DFT results

compound & system & functional & remark & V 2p3/2 XPS chemical shift with respect to V bound to O and 3 Cl in gas-phase VOCl$_{3}$ [eV] \\
\hline
silicon (100) surface in the 2×1 reconstruction with one hydrogen atom bonded to each dimer atom & V atom (in Cl2OV; bonded to O and 2 Cl, and to Si of the surface) of the adsorbed product of the step Si-H* + VOCl3 → Si-VOCl2* + HCl, adsorbed at a surface density of 0.85 × 10¹⁴ per cm² & PBEsol ΔSCF on r²SCAN+rVV10 geometries & not checked against measurements; the product may have lower forms; less sure, as electrons probably drifted into a level that the hole pulls down; less sure for a transition metal in a compound & -4.43 \\